First-principles data

BaB₂HfO₆ (R3̄, rhombohedral) / PBEsol / static permittivity: 14
UBi₂O₆ (P3̄m1, trigonal) / r2SCAN / static permittivity: 46